Computed values

a-InGaZnO4 obtained at a quenching rate of 3 K ps⁻¹, O atom (bonded to 2 In and 2 Ga at 1.91 to 2.23 Å), pristine, quenched model 1 / LAK on r2SCAN geometries (remark: such values missed their lab check; a learned potential made the glass) / C_Q(¹⁷O): -1.96 MHz